low-density amorphous structure of InGaZnO4 at 4.75 grams per cubic centimetre, Ga atom (neighbours O at 1.84, 1.87 and 1.88 Å; H at 1.61 Å; nearest metal Zn at 3.18 Å; 1.61 Å from the defect) at an O vacancy holding two H (charge 0; as two H on metals; the missing O was bonded to 2 In, 1 Ga and 1 Zn; nearest metals In at 2.0 Å, Ga at 2.3 Å, Zn at 2.6 Å, In at 2.6 Å and Zn at 3.5 Å) by HSE06 ΔSCF on r2SCAN geometries (remark: not checked against measurements; a learned potential made the glass; includes a lasting rearrangement of the glass) => core-level Ga 2p binding-energy shift (relative to its element's mean in the defect-free film) 0.20 eV
amorphous Ga2O3, Ga atom (neighbours O at 1.90, 1.92, 1.95 and 2.07 Å; H at 1.60 Å; nearest metal Ga at 2.95 Å; 1.6 Å from the defect) at interstitial H (charge -1; as H on metal; nearest metals Ga at 1.6 Å, Ga at 2.3 Å, Ga at 3.0 Å, Ga at 3.1 Å and Ga at 3.2 Å) by HSE06 ΔSCF on r2SCAN geometries (remark: not checked against measurements; a learned potential made the glass; usually not the lowest form at this charge; without the cell's charged background, about 0.2 eV higher per unit of positive charge) => core-level Ga 2p binding-energy shift (relative to its element's mean in the defect-free film) -0.56 eV
amorphous 1:4:1 indium-gallium-zinc oxide, Ga atom (neighbours O at 1.83, 1.89 and 1.91 Å; H at 1.55 Å; nearest metal Zn at 3.12 Å; 1.55 Å from the defect) at an O vacancy with one H 2.5 Å away (charge +1; as H on metal; the missing O was bonded to 3 Ga; the metals nearest to the vacant site are Ga at 1.8 Å, Ga at 2.2 Å, Ga at 2.3 Å, Zn at 2.8 Å and Ga at 3.1 Å) by HSE06 ΔSCF on r2SCAN geometries (remark: not checked against measurements; a learned potential made the glass; without the cell's charged background, about 0.2 eV higher per unit of positive charge) => core-level Ga 2p binding-energy shift (relative to its element's mean in the defect-free film) -0.29 eV
gallium zinc oxide (amorphous, 1 Ga per 2 Zn), Ga atom (neighbours O at 1.82, 1.83 and 1.85 Å; H at 1.71 Å; nearest metal Zn at 3.07 Å; 1.71 Å from the defect) at an O vacancy holding one H (charge +1; as H on metal; the missing O was bonded to 3 Ga; nearest metals Ga at 1.8 Å, Ga at 1.9 Å, Ga at 2.5 Å, Zn at 3.4 Å and Zn at 3.6 Å) by r2SCAN ΔSCF (remark: not checked against measurements; a learned potential made the glass; includes a lasting rearrangement of the glass; without the cell's charged background, about 0.2 eV higher per unit of positive charge) => core-level Ga 2p binding-energy shift (relative to its element's mean in the defect-free film) 0.60 eV
amorphous In-Ga oxide (In:Ga = 1:2), Ga atom (with a share of the trapped electrons; neighbours O at 1.84, 1.90 and 1.93 Å; nearest metal Ga at 2.62 Å; 1.62 Å from the defect) at an O vacancy with one H 2.3 Å away (charge -1; as H on metal; the missing O was bonded to 1 In and 3 Ga; the metals nearest to the vacant site are Ga at 1.6 Å, Ga at 1.7 Å, Ga at 2.3 Å, In at 2.7 Å and Ga at 3.3 Å) by LAK ΔSCF on r2SCAN geometries (remark: not checked against measurements; a learned potential made the glass; metals trap two of the electrons, and in HSE06 such forms are almost never as stable as charge +1; without the cell's charged background, about 0.2 eV higher per unit of positive charge) => core-level Ga 2p binding-energy shift (relative to its element's mean in the defect-free film) -0.62 eV
Al2SiO5-covered GaN(0001), Ga atom (bonded to 1 O at 1.89 Å and 3 N at 1.93 to 1.95 Å; bonded to the added O; 0.9 Å into the GaN from the interface at the Ga face (0001) of GaN) at a Ga dangling bond (backed by three N) with added OH (charge 0; 0.2 Å into the amorphous Al2SiO5 from the interface at the Ga face (0001) of GaN) in a stack by PBEsol ΔSCF on HSE06 geometries (remark: atoms' shifts narrowly missed their lab check; one small model of the interface) => core-level Ga 2p binding-energy shift (relative to the same atom without the defect) 0.63 eV, initial-state part of the Ga 2p shift (relative to the same atom without the defect) 0.35 eV, final-state (screening) part of the Ga 2p shift (relative to the same atom without the defect) 0.28 eV
amorphous 2:3:1 indium-gallium-zinc oxide, Ga atom (neighbours O at 1.82, 1.83, 1.84 and 1.88 Å; nearest metal Ga at 3.04 Å; 2.37 Å from the defect) at interstitial H (charge +1; as a hydroxyl; nearest metals Ga at 2.4 Å, In at 2.5 Å, Ga at 2.5 Å, Ga at 2.8 Å and Ga at 3.0 Å) by HSE06 ΔSCF on r2SCAN geometries (remark: not checked against measurements; a learned potential made the glass; includes a lasting rearrangement of the glass; without the cell's charged background, about 0.2 eV higher per unit of positive charge) => core-level Ga 2p binding-energy shift (relative to its element's mean in the defect-free film) 0.17 eV
gallium zinc oxide (amorphous, 1 Ga per 1 Zn), Ga atom (with a share of the trapped electrons; neighbours O at 1.93, 1.93 and 1.96 Å; nearest metal Zn at 2.38 Å; 4.32 Å from the defect) at interstitial H (charge -1; as a hydroxyl; nearest metals Ga at 2.3 Å, Zn at 2.4 Å, Zn at 2.6 Å, Zn at 2.7 Å and Zn at 2.9 Å) by HSE06 ΔSCF on r2SCAN geometries (remark: not checked against measurements; a learned potential made the glass; metals trap two of the electrons; without the cell's charged background, about 0.2 eV higher per unit of positive charge) => core-level Ga 2p binding-energy shift (relative to its element's mean in the defect-free film) -0.57 eV